Within MACE-MPA-0 (machine-learned potential), cubic intermetallic NiAlIn in F-43m is found to have a volume of 18 Å³/atom.